DFT results

According to HISS, a slab model of the (110) surface of Sr-Au-Bi compound Sr2Au2Bi (thickness ≈ 14 Å, indices referred to the ordered cell, La substituted for the outermost Sr) has a calculated bandgap of 0.00 eV.
At the WC level, a (10-11) film of AuAg4 (about 10 Å thick ({733} on the underlying cubic axes)) shows a calculated bandgap of 0.00 eV.
At the HSE06+D3(BJ) level, an isolated sheet of rhombohedral B1 Se1 [R-3m, #166] (2 layers thick) shows a calculated bandgap of 3.29 eV.
At the DFT-PBEsol level, a (100) slab of tetragonal BaZn2Sb2 (barium zinc antimonide) [P4/nmm, #129] (slab thickness = 12.6 Å) shows a calculated bandgap of 0.00 eV.
According to DFT-HSE06, a slab model of the (100) surface of Sc2Al3Ge2 (scandium aluminum germanide) (thickness ≈ 10 Å, indices referred to the ordered cell, Mg substituted for the outermost Al) has a calculated bandgap of 0.00 eV.
According to r²SCAN+SOC, the (110) surface of Au5Cu3 [P4/mmm] (10.0 Å film) has a calculated bandgap of 0.00 eV.
At the GW (G0W0 from PBEsol) level, orthorhombic Mg3 S2 Se1 [Immm, #71] shows a calculated bandgap of 3.41 eV.
At the HISS level, the (001) surface of BaPt4B4 [I4/m] (7.0 Å film) shows a calculated bandgap of 0.00 eV.
At the DFT-r2SCAN level, orthorhombic Ta-Nb-Mo compound TaNb2Mo3 [Cmmm, #65] shows a calculated bandgap of 0.00 eV.
At the HSE06+D3 level, triclinic Sb2 Se5 Sn1 [P1, #1] shows a calculated bandgap of 2.28 eV.
According to DFT (LDA), monoclinic SrCd2PbTe4 (strontium cadmium lead telluride) [P2/m, #10] has a calculated bandgap of 0.00 eV.
According to DFT-HSE06, a (100) slab of tetragonal YNiP2 (yttrium nickel phosphide) [I-4m2, #119] (slab thickness = 5.7 Å) has a calculated bandgap of 0.00 eV.
According to HISS, orthorhombic KLi2AgI4 (potassium lithium silver iodide) [Aem2, #39] has a calculated bandgap of 4.40 eV.
According to GW (G0W0 from PBE), tetragonal Sn2ZrTiO6 (tin zirconium titanium oxide) [I4mm, #107] has a calculated bandgap of 2.12 eV.
According to r²SCAN+rVV10, the (100) surface of LaCoIrGe2 [I-4m2] (8.2 Å film) has a calculated bandgap of 0.00 eV.
According to DFT (LDA), the (110) surface of MgY2Sc [P4/mmm] (12.4 Å film) has a calculated bandgap of 0.00 eV.
At the DFT-r2SCAN level, the tetragonal Ir1 La1 O1 Sb1 (100) surface [P4/nmm, #129] (slab thickness = 6.3 Å) shows a calculated bandgap of 0.00 eV.
According to HSEsol, tetragonal ZrNbPd12Sb2 (zirconium niobium palladium antimonide) [I4/mmm, #139] has a calculated bandgap of 0.00 eV.
At the DFT-PBEsol level, the tetragonal Hf-Ga-Al compound HfGaAl (001) surface [P4/nmm, #129] (slab thickness = 14.0 Å) shows a calculated bandgap of 0.00 eV.
According to sX-LDA, an isolated sheet of monoclinic SnPtO4 (tin platinum oxide) [C2/m, #12] (1L) has a calculated bandgap of 3.70 eV.
According to HSEsol, a (100) slab of tetragonal KLiZnTe2 (potassium lithium zinc telluride) [I-4m2, #119] (slab thickness = 17.3 Å) has a calculated bandgap of 2.04 eV.
According to DFT (LDA), a (101) slab of tetragonal BaScP (barium scandium phosphide) [P4/nmm, #129] (slab thickness = 7.8 Å) has a calculated bandgap of 0.00 eV.
According to HSE12, a (11-20) slab of rhombohedral Pb3Sn2Se5 (lead tin selenide) [R-3m, #166] (slab thickness = 8.5 Å) has a calculated bandgap of 1.53 eV.
According to evGW0@r²SCAN, orthorhombic Al4 In1 P3 Sb2 [Imm2, #44] has a calculated bandgap of 1.54 eV.